Relaxed structures from a DFT study of W(CO)6 adsorbed on hydroxylated wurtzite ZnO(0001), with 5.6 bridging OH per nm²

They can include metastable forms and reference structures, such as a clean host or a free molecule. Learned potentials proposed many of the starting structures, and made any amorphous part.

A slab (C6H12O60WZn48), relaxed in r2SCAN+rVV10 with the first 54 atoms held:
127
Lattice="11.174 0 0 -5.587 9.677 0 0 0 33" pbc="T T F"
H 0.863 1.576 5
H 6.45 1.576 5
H 0.863 4.802 5
H 6.45 4.801 5
H 0.863 8.027 5
H 6.45 8.027 5
O 0.86 1.577 5.964
O 6.447 1.577 5.964
O 3.672 3.197 5.997
O 9.259 3.197 5.997
O 0.86 4.803 5.964
O 6.447 4.803 5.964
O -1.915 6.423 5.997
O 3.672 6.423 5.997
O 0.86 8.028 5.964
O 6.447 8.029 5.964
O -1.915 9.648 5.997
O 3.672 9.649 5.997
Zn 4.475 1.585 6.592
Zn 10.062 1.585 6.592
Zn 1.898 3.19 6.626
Zn 7.486 3.19 6.626
Zn -1.112 4.81 6.592
Zn 4.475 4.81 6.592
Zn -3.688 6.416 6.626
Zn 1.899 6.416 6.626
Zn -1.112 8.036 6.592
Zn 4.475 8.036 6.592
Zn -3.688 9.642 6.626
Zn 1.898 9.642 6.626
O 4.606 1.587 8.586
O 10.193 1.587 8.586
O 1.752 3.179 8.559
O 7.339 3.179 8.559
O -0.981 4.812 8.586
O 4.606 4.812 8.586
O 1.752 6.405 8.559
O 7.339 6.405 8.559
O -0.981 8.038 8.586
O 4.606 8.038 8.586
O -3.836 9.63 8.559
O 1.752 9.63 8.559
Zn 3.638 3.2 9.166
Zn 9.225 3.2 9.166
Zn -1.949 6.425 9.166
Zn 3.638 6.425 9.166
Zn -1.949 9.651 9.166
Zn 3.638 9.651 9.166
Zn 0.864 1.565 9.272
Zn 6.451 1.565 9.272
Zn 0.864 4.791 9.272
Zn 6.451 4.79 9.272
Zn 0.864 8.016 9.272
Zn 6.451 8.016 9.272
O 3.582 3.191 11.13
O 9.163 3.157 11.133
O -1.997 6.394 11.126
O 3.613 6.452 11.131
O -1.972 9.616 11.123
O 0.889 1.579 11.243
O 6.433 1.601 11.207
O 0.891 4.819 11.231
O 6.46 4.808 11.218
O 0.871 8.043 11.22
O 6.471 7.993 11.227
O 3.621 9.65 11.168
Zn 4.535 1.572 11.723
Zn -1.04 4.778 11.669
Zn 4.553 4.811 11.693
Zn -1.039 7.997 11.719
Zn 10.165 1.599 11.757
Zn 4.589 8.028 11.768
Zn 7.345 0.004 11.861
Zn 1.787 3.204 11.936
Zn 7.339 3.197 11.943
Zn 1.807 6.447 11.901
Zn -3.786 9.606 11.895
Zn 7.381 6.39 11.973
O 4.464 1.534 13.644
O -1.023 4.672 13.588
O 4.467 4.822 13.604
O 10.207 1.585 13.742
O -1.021 7.902 13.657
O 4.599 8.088 13.741
O 7.355 0.068 13.854
O 7.305 3.185 13.911
O 1.818 6.527 13.898
O -3.749 9.556 13.858
O 1.757 3.252 13.979
O 7.44 6.331 13.958
Zn 3.644 9.673 14.118
Zn 3.69 3.192 14.341
Zn 9.184 3.155 14.345
Zn -1.864 9.545 14.348
Zn 0.915 1.506 14.442
Zn 0.759 4.926 14.379
Zn -1.832 6.283 14.368
Zn 3.725 6.44 14.416
Zn 0.768 8.14 14.445
Zn 6.217 4.758 14.605
Zn 6.4 7.903 14.647
Zn 6.21 1.607 14.651
O 5.191 3.167 15.684
O 5.295 6.271 15.685
O -0.276 9.493 15.662
O -0.436 5.772 15.832
O 0.343 1.355 16.326
O -1.408 3.354 16.275
H -0.979 4.247 16.343
O -4.792 8.86 16.406
H -0.738 2.645 16.47
H -0.098 6.341 16.531
H 5.124 3.177 16.642
H 5.305 6.456 16.628
O 2.323 7.354 16.571
H -0.338 9.493 16.622
O 7.417 1.683 16.724
C 0.073 0.159 16.771
C 2.978 8.12 17.169
C 8.238 1.065 17.268
W 3.925 9.525 18.208
C 5.177 8.118 19.047
C -0.798 1.449 19.197
O 5.85 7.287 19.452
O -0.343 2.368 19.697
C 2.597 9.286 19.7
O 1.833 9.155 20.551

A slab (C6H12O60WZn48), relaxed in r2SCAN+rVV10 with the first 54 atoms held:
127
Lattice="11.174 0 0 -5.587 9.677 0 0 0 33" pbc="T T F"
H 0.863 1.576 5
H 6.45 1.576 5
H 0.863 4.802 5
H 6.45 4.801 5
H 0.863 8.027 5
H 6.45 8.027 5
O 0.86 1.577 5.964
O 6.447 1.577 5.964
O 3.672 3.197 5.997
O 9.259 3.197 5.997
O 0.86 4.803 5.964
O 6.447 4.803 5.964
O -1.915 6.423 5.997
O 3.672 6.423 5.997
O 0.86 8.028 5.964
O 6.447 8.029 5.964
O -1.915 9.648 5.997
O 3.672 9.649 5.997
Zn 4.475 1.585 6.592
Zn 10.062 1.585 6.592
Zn 1.898 3.19 6.626
Zn 7.486 3.19 6.626
Zn -1.112 4.81 6.592
Zn 4.475 4.81 6.592
Zn -3.688 6.416 6.626
Zn 1.899 6.416 6.626
Zn -1.112 8.036 6.592
Zn 4.475 8.036 6.592
Zn -3.688 9.642 6.626
Zn 1.898 9.642 6.626
O 4.606 1.587 8.586
O 10.193 1.587 8.586
O 1.752 3.179 8.559
O 7.339 3.179 8.559
O -0.981 4.812 8.586
O 4.606 4.812 8.586
O 1.752 6.405 8.559
O 7.339 6.405 8.559
O -0.981 8.038 8.586
O 4.606 8.038 8.586
O -3.836 9.63 8.559
O 1.752 9.63 8.559
Zn 3.638 3.2 9.166
Zn 9.225 3.2 9.166
Zn -1.949 6.425 9.166
Zn 3.638 6.425 9.166
Zn -1.949 9.651 9.166
Zn 3.638 9.651 9.166
Zn 0.864 1.565 9.272
Zn 6.451 1.565 9.272
Zn 0.864 4.791 9.272
Zn 6.451 4.79 9.272
Zn 0.864 8.016 9.272
Zn 6.451 8.016 9.272
O 3.613 3.236 11.115
O -1.98 6.364 11.143
O 3.594 6.444 11.134
O -1.971 9.645 11.112
O 0.875 1.587 11.238
O 6.452 1.579 11.203
O 9.207 3.178 11.155
O 0.851 4.833 11.221
O 6.464 4.775 11.23
O 0.863 8.015 11.204
O 6.475 8 11.235
O 3.615 9.654 11.176
Zn 4.546 1.606 11.685
Zn 4.557 4.843 11.745
Zn -1.041 8.005 11.685
Zn 10.157 1.594 11.789
Zn -1.021 4.776 11.821
Zn 4.569 8.018 11.752
Zn 1.8 3.24 11.871
Zn 7.384 3.159 11.916
Zn 1.783 6.426 11.943
Zn 7.388 6.373 11.922
Zn -3.78 9.634 11.855
Zn 1.737 9.633 11.876
O 4.478 1.641 13.599
O -1.123 7.997 13.599
O 4.554 4.933 13.677
O 4.62 8.064 13.72
O 10.2 1.564 13.795
O 1.827 3.301 13.828
O -1.029 4.69 13.787
O -3.742 9.638 13.848
O 1.707 9.639 13.847
O 7.392 3.087 13.896
O 7.383 6.326 13.928
O 1.775 6.49 13.906
Zn 3.596 9.622 14.116
Zn 0.955 1.628 14.338
Zn -1.838 9.66 14.297
Zn 3.702 3.281 14.354
Zn -1.871 6.377 14.395
Zn 6.473 8.007 14.39
Zn 9.248 3.128 14.487
Zn 6.322 4.678 14.472
Zn 3.638 6.485 14.482
Zn 6.215 1.566 14.57
Zn 0.781 4.918 14.643
Zn 0.633 8.052 14.575
O 5.294 0.01 15.661
O 5.271 3.217 15.656
O -0.317 6.541 15.695
O 0.722 1.667 16.305
O 4.281 6.686 16.274
O 8.89 0.146 16.352
O 0.927 3.885 16.389
O 7.469 5.026 16.448
O 6.218 8.232 16.363
H 5.362 7.645 16.506
H 5.15 0.018 16.612
C 0.272 2.828 16.634
H 5.178 3.335 16.606
H -5.131 9.154 16.602
H -0.336 6.485 16.654
C 9.019 1.194 16.843
C 8.219 4.191 16.777
H 3.837 6.253 17.004
W 9.436 2.933 17.731
C -0.931 4.661 18.484
O -0.446 5.636 18.836
C 7.854 2.768 18.961
C -0.633 1.95 19.175
O 6.936 2.647 19.644
O -0.044 1.435 20.004

A slab (C6H12O60WZn48), relaxed in r2SCAN+rVV10 with the first 54 atoms held:
127
Lattice="11.174 0 0 -5.587 9.677 0 0 0 33" pbc="T T F"
H 0.863 1.576 5
H 6.45 1.576 5
H 0.863 4.802 5
H 6.45 4.801 5
H 0.863 8.027 5
H 6.45 8.027 5
O 0.86 1.577 5.964
O 6.447 1.577 5.964
O 3.672 3.197 5.997
O 9.259 3.197 5.997
O 0.86 4.803 5.964
O 6.447 4.803 5.964
O -1.915 6.423 5.997
O 3.672 6.423 5.997
O 0.86 8.028 5.964
O 6.447 8.029 5.964
O -1.915 9.648 5.997
O 3.672 9.649 5.997
Zn 4.475 1.585 6.592
Zn 10.062 1.585 6.592
Zn 1.898 3.19 6.626
Zn 7.486 3.19 6.626
Zn -1.112 4.81 6.592
Zn 4.475 4.81 6.592
Zn -3.688 6.416 6.626
Zn 1.899 6.416 6.626
Zn -1.112 8.036 6.592
Zn 4.475 8.036 6.592
Zn -3.688 9.642 6.626
Zn 1.898 9.642 6.626
O 4.606 1.587 8.586
O 10.193 1.587 8.586
O 1.752 3.179 8.559
O 7.339 3.179 8.559
O -0.981 4.812 8.586
O 4.606 4.812 8.586
O 1.752 6.405 8.559
O 7.339 6.405 8.559
O -0.981 8.038 8.586
O 4.606 8.038 8.586
O -3.836 9.63 8.559
O 1.752 9.63 8.559
Zn 3.638 3.2 9.166
Zn 9.225 3.2 9.166
Zn -1.949 6.425 9.166
Zn 3.638 6.425 9.166
Zn -1.949 9.651 9.166
Zn 3.638 9.651 9.166
Zn 0.864 1.565 9.272
Zn 6.451 1.565 9.272
Zn 0.864 4.791 9.272
Zn 6.451 4.79 9.272
Zn 0.864 8.016 9.272
Zn 6.451 8.016 9.272
O 3.625 3.16 11.121
O 9.208 3.217 11.126
O -1.998 6.428 11.141
O 3.582 6.416 11.13
O -1.999 9.624 11.133
O 3.581 9.666 11.132
O 0.871 1.547 11.217
O 6.483 1.596 11.231
O 0.891 4.78 11.24
O 6.457 4.805 11.206
O 6.436 8.043 11.216
O 0.891 8.027 11.26
Zn 4.571 1.543 11.716
Zn 10.143 1.594 11.722
Zn -1.026 4.823 11.727
Zn 4.553 4.798 11.687
Zn -1.032 8.034 11.741
Zn 4.533 8.044 11.702
Zn 1.812 3.137 11.883
Zn 7.401 3.225 11.916
Zn 1.79 6.392 11.937
Zn 7.333 6.428 11.896
Zn 1.789 9.668 11.945
Zn -3.807 9.627 11.959
O 4.6 1.456 13.648
O 10.112 1.631 13.649
O 4.5 4.779 13.605
O 4.423 8.055 13.626
O -1.001 4.892 13.676
O -1.01 8.002 13.692
O 1.887 3.059 13.859
O 7.457 3.306 13.886
O 7.273 6.449 13.866
O -3.81 9.6 13.94
O 7.358 0.045 13.988
O 1.777 6.331 13.995
Zn -2.02 6.433 14.248
Zn 3.774 3.109 14.304
Zn 9.289 0.022 14.38
Zn -1.82 3.256 14.416
Zn 0.814 4.635 14.4
Zn 3.724 6.394 14.354
Zn 0.826 8.019 14.403
Zn -1.918 9.588 14.421
Zn 6.373 1.738 14.458
Zn 0.701 1.539 14.592
Zn 6.252 4.834 14.566
Zn 6.194 8.044 14.567
O 5.358 3.177 15.611
O -0.077 3.277 15.65
O 5.303 6.423 15.685
O 5.286 9.673 15.695
O 4.417 0.141 16.273
O -1.731 6.408 16.29
O 0.231 8.086 16.309
H -0.994 7.092 16.405
H 5.235 3.045 16.555
H -0.22 3.384 16.595
H 5.086 6.476 16.621
H 5.16 9.643 16.648
O 8.425 2.751 16.675
C -0.103 9.29 16.725
H -2.454 6.67 16.868
C 7.805 1.914 17.204
O 3.302 7.966 17.422
C 2.571 8.795 17.756
W 6.825 0.544 18.29
C 5.332 1.88 18.633
O 4.479 2.642 18.764
C 0.308 8.875 19.542
C 7.941 1.168 19.846
O -0.201 8.124 20.238
O 8.58 1.517 20.737

A slab (C6H12O60WZn48), relaxed in r2SCAN+rVV10 with the first 54 atoms held:
127
Lattice="11.174 0 0 -5.587 9.677 0 0 0 33" pbc="T T F"
H 0.863 1.576 5
H 6.45 1.576 5
H 0.863 4.802 5
H 6.45 4.801 5
H 0.863 8.027 5
H 6.45 8.027 5
O 0.86 1.577 5.964
O 6.447 1.577 5.964
O 3.672 3.197 5.997
O 9.259 3.197 5.997
O 0.86 4.803 5.964
O 6.447 4.803 5.964
O -1.915 6.423 5.997
O 3.672 6.423 5.997
O 0.86 8.028 5.964
O 6.447 8.029 5.964
O -1.915 9.648 5.997
O 3.672 9.649 5.997
Zn 4.475 1.585 6.592
Zn 10.062 1.585 6.592
Zn 1.898 3.19 6.626
Zn 7.486 3.19 6.626
Zn -1.112 4.81 6.592
Zn 4.475 4.81 6.592
Zn -3.688 6.416 6.626
Zn 1.899 6.416 6.626
Zn -1.112 8.036 6.592
Zn 4.475 8.036 6.592
Zn -3.688 9.642 6.626
Zn 1.898 9.642 6.626
O 4.606 1.587 8.586
O 10.193 1.587 8.586
O 1.752 3.179 8.559
O 7.339 3.179 8.559
O -0.981 4.812 8.586
O 4.606 4.812 8.586
O 1.752 6.405 8.559
O 7.339 6.405 8.559
O -0.981 8.038 8.586
O 4.606 8.038 8.586
O -3.836 9.63 8.559
O 1.752 9.63 8.559
Zn 3.638 3.2 9.166
Zn 9.225 3.2 9.166
Zn -1.949 6.425 9.166
Zn 3.638 6.425 9.166
Zn -1.949 9.651 9.166
Zn 3.638 9.651 9.166
Zn 0.864 1.565 9.272
Zn 6.451 1.565 9.272
Zn 0.864 4.791 9.272
Zn 6.451 4.79 9.272
Zn 0.864 8.016 9.272
Zn 6.451 8.016 9.272
O 3.582 3.196 11.13
O 9.175 3.184 11.141
O -1.966 6.396 11.126
O 3.624 6.452 11.121
O -2.007 9.623 11.132
O 3.587 9.665 11.134
O 6.436 1.558 11.217
O 0.89 4.822 11.24
O 6.457 4.796 11.206
O 6.482 8.005 11.232
O 0.872 8.055 11.217
O 0.891 1.575 11.26
Zn 4.533 1.568 11.702
Zn 10.141 1.578 11.741
Zn -1.026 4.789 11.727
Zn 4.552 4.814 11.687
Zn -1.031 8.019 11.722
Zn 4.569 8.069 11.716
Zn 1.79 3.211 11.937
Zn 7.332 3.174 11.897
Zn 7.401 6.376 11.915
Zn 1.812 6.465 11.884
Zn -3.799 9.611 11.945
Zn 1.78 9.652 11.962
O 4.422 1.556 13.626
O 4.5 4.832 13.606
O -1.062 7.981 13.649
O 4.598 8.154 13.649
O 10.162 1.608 13.692
O -1.003 4.719 13.675
O 7.364 0.006 13.943
O 7.271 3.157 13.867
O 7.457 6.299 13.886
O 1.887 6.547 13.86
O 1.776 3.277 13.994
O -3.818 9.561 13.988
Zn 9.153 3.178 14.248
Zn 3.774 6.501 14.306
Zn 9.257 0.022 14.425
Zn 0.825 1.588 14.403
Zn 3.723 3.216 14.353
Zn 0.813 4.973 14.401
Zn -1.821 6.356 14.415
Zn -1.886 9.588 14.381
Zn 6.372 7.867 14.454
Zn 6.192 1.564 14.57
Zn 6.251 4.772 14.567
Zn 0.7 8.069 14.594
O -0.079 6.332 15.65
O 5.361 6.435 15.613
O 5.299 3.187 15.687
O -0.307 9.617 15.698
O 0.237 1.535 16.309
O -1.729 3.208 16.289
O 4.427 9.476 16.275
H -0.988 2.528 16.405
H 5.081 3.135 16.622
H -0.223 6.229 16.595
H 5.235 6.565 16.558
C -0.1 0.335 16.734
O -2.741 6.937 16.666
H -0.434 9.65 16.651
H 8.724 2.944 16.87
C -3.366 7.753 17.22
O 3.311 1.671 17.494
C 2.565 0.85 17.814
W -4.364 9.097 18.322
C 5.335 7.735 18.638
O 4.497 6.954 18.752
C 0.249 0.753 19.554
C -3.268 8.478 19.894
O -0.292 1.496 20.234
O -2.643 8.135 20.797

A slab (C6H12O60WZn48), relaxed in r2SCAN+rVV10 with the first 54 atoms held:
127
Lattice="11.174 0 0 -5.587 9.677 0 0 0 33" pbc="T T F"
H 0.863 1.576 5
H 6.45 1.576 5
H 0.863 4.802 5
H 6.45 4.801 5
H 0.863 8.027 5
H 6.45 8.027 5
O 0.86 1.577 5.964
O 6.447 1.577 5.964
O 3.672 3.197 5.997
O 9.259 3.197 5.997
O 0.86 4.803 5.964
O 6.447 4.803 5.964
O -1.915 6.423 5.997
O 3.672 6.423 5.997
O 0.86 8.028 5.964
O 6.447 8.029 5.964
O -1.915 9.648 5.997
O 3.672 9.649 5.997
Zn 4.475 1.585 6.592
Zn 10.062 1.585 6.592
Zn 1.898 3.19 6.626
Zn 7.486 3.19 6.626
Zn -1.112 4.81 6.592
Zn 4.475 4.81 6.592
Zn -3.688 6.416 6.626
Zn 1.899 6.416 6.626
Zn -1.112 8.036 6.592
Zn 4.475 8.036 6.592
Zn -3.688 9.642 6.626
Zn 1.898 9.642 6.626
O 4.606 1.587 8.586
O 10.193 1.587 8.586
O 1.752 3.179 8.559
O 7.339 3.179 8.559
O -0.981 4.812 8.586
O 4.606 4.812 8.586
O 1.752 6.405 8.559
O 7.339 6.405 8.559
O -0.981 8.038 8.586
O 4.606 8.038 8.586
O -3.836 9.63 8.559
O 1.752 9.63 8.559
Zn 3.638 3.2 9.166
Zn 9.225 3.2 9.166
Zn -1.949 6.425 9.166
Zn 3.638 6.425 9.166
Zn -1.949 9.651 9.166
Zn 3.638 9.651 9.166
Zn 0.864 1.565 9.272
Zn 6.451 1.565 9.272
Zn 0.864 4.791 9.272
Zn 6.451 4.79 9.272
Zn 0.864 8.016 9.272
Zn 6.451 8.016 9.272
O 3.58 3.191 11.131
O 9.171 3.193 11.125
O -2.006 6.417 11.126
O 3.58 6.417 11.126
O -2.008 9.643 11.131
O 3.584 9.641 11.125
O 0.889 1.573 11.229
O 6.47 1.573 11.229
O 0.889 4.8 11.23
O 6.472 4.8 11.23
O 0.885 8.024 11.23
O 6.476 8.024 11.23
Zn 4.555 1.579 11.679
Zn 10.145 1.579 11.669
Zn -1.029 4.807 11.676
Zn 4.555 4.806 11.677
Zn -1.032 8.029 11.676
Zn 4.558 8.028 11.675
Zn 1.776 3.187 11.962
Zn 7.368 3.186 11.95
Zn 1.781 6.413 11.96
Zn 7.368 6.411 11.959
Zn -3.811 9.637 11.962
Zn 1.781 9.638 11.95
O 4.534 1.577 13.611
O 10.128 1.577 13.593
O -1.049 4.807 13.601
O 4.531 4.803 13.605
O -1.056 8.026 13.604
O 4.538 8.022 13.6
O 1.789 3.185 13.974
O 7.392 3.184 13.952
O 1.797 6.418 13.967
O 7.384 6.407 13.967
O -3.799 9.64 13.975
O 1.805 9.641 13.952
Zn 3.714 3.192 14.296
Zn 9.305 3.189 14.297
Zn -1.875 6.414 14.317
Zn 3.712 6.416 14.317
Zn -1.873 9.638 14.295
Zn 3.718 9.64 14.296
Zn 0.669 1.575 14.564
Zn 6.275 1.575 14.569
Zn 0.674 4.809 14.574
Zn 6.268 4.794 14.559
Zn 0.68 8.033 14.56
Zn 6.26 8.016 14.573
O -0.336 3.184 15.708
O 5.308 3.188 15.691
O -0.313 6.412 15.701
O 5.273 6.418 15.701
O -0.281 9.641 15.69
O 5.251 9.644 15.707
H -0.56 3.204 16.642
H 5.25 3.233 16.648
H -0.335 9.604 16.648
H 5.021 9.631 16.64
H -0.446 6.408 16.653
H 5.142 6.426 16.653
O 2.444 4.078 16.887
O -3.149 8.683 16.883
C 2.4 3.115 17.5
C -3.189 9.645 17.498
O -0.817 1.534 18.711
C 0.327 1.537 18.757
W 2.371 1.54 18.826
C 4.417 1.537 18.805
O 5.561 1.533 18.782
C 2.361 0.134 20.307
C 2.359 2.944 20.31
O 2.354 3.709 21.16
O -3.229 9.043 21.154
